DFT results

YS2 [P21/c] was studied in r²SCAN, where its bulk modulus divided by modulus of rigidity equals 1.78, its longitudinal sound velocity equals 5.95 km s⁻¹, its S-wave velocity VS equals 3.37 km s⁻¹, its Debye sound velocity vD equals 3.75 km s⁻¹, its Debye temperature TD equals 410 K and its κ_min equals 0.95 W/(m K).